formula	symmetry	theory	heat of formation [eV atom⁻¹]
Zn6AuPd3	P21/m, No. 11	DFT-r2SCAN	-0.41